Formula  Space group  Method  Minimum first-shell coordination distance d_min of Ti [Å]  d_max from Ti to its first coordination shell [Å]
TiHfN2  C2/m  r2SCAN  2.136  2.285
MoTiH  Cm  PBE  1.895  1.895
NbTiN2  P2/m  LDA  2.076  2.152
TiSi3O8  C2/m  PBE  1.921  1.984
AlGa4TaTi4  C2/m  PBE  2.793  2.860
Ti3ZrSi3Ge  Pm  r2SCAN  2.549  2.900
TiZrHf2O8  Pm  PBEsol  1.944  2.291
TiZr2HfO8  Pm  PBE  1.943  2.330
TiNb2HfC4  C2/m  r2SCAN  2.223  2.227
SnTi2Pb3O9  Pm  PBEsol  1.781  2.242
MoTi4N5  C2/m  PBEsol  2.057  2.158
Ti3WSi4  Pm  PBE  2.536  2.749
Pd2TiZrSi4  Pm  r2SCAN  2.587  2.723
TiHfS4  P2/m  PBE+D3(BJ)  2.433  2.439
ZrTiN2  C2/m  r2SCAN  2.125  2.231
Ti3NiSi4  Pm  PBEsol  2.485  2.857